Calculations on a surface Mo atom (bonded to H and 10 Mo, and to Cl of the adsorbate; level with the adsorbate-free surface's top heavy atom) beside reacted HfCp2Cl2 (split into C10H9ClHf (on Mo), H (on Mo) and Cl (on Mo)) on pristine molybdenum (110) substrate (coverage 0.89 per nm²) with RPBE ΔSCF on r2SCAN+rVV10 geometries (remark: its lab check passed, but had no case like this; other products may be lower) yield a binding energy of the Mo 3d5/2 photoemission line (zero at the Fermi level, calibrated using one measured line) of 227.72 eV and a XPS chemical shift of Mo 3d5/2 from the substrate component of -0.18 eV.